Formula; Space group; Theory; Modulus of rigidity (G) [GPa]; Modulus of elasticity in tension [GPa]; Negative ratio of transverse to axial strain; Density [g/cc]; Hydrostatic bulk modulus [GPa]; Universal anisotropy index A^U
tetragonal Y2AgAu3; P4mm; DFT (r2SCAN); 35.9; 96.1; 0.34; 11.6; 97.7; 1.1
rhombohedral Mg4Ni5Sn6; R3m; DFT (r2SCAN); 43.4; 112; 0.29; 6.49; 88.9; 0.04